When the (100) facet of BeCdSe₂ (space group Pmn2₁) (9.7 Å film) is calculated with r²SCAN, the surface energy γ is 0.33 J/m2.

When the (11-20) surface of Y2LuScO6 (space group P-6m2) (7.2 Å film) is calculated with MACE-MPA-0 (machine-learned potential), the surface energy γ is 1.16 J/m2.

When the (110) facet of ZrWO₄ (space group I4₁/amd) (7.0 Å film) is calculated with PBEsol, the surface energy γ is 1.11 J/m2.

We ran HSE06 on the (100) facet of ZrIn₂Ga (space group I4/mmm) (4.1 Å film) (remark: doubtful: it includes the strain energy of another functional's geometry) and found that its surface energy γ is 1.33 J/m2.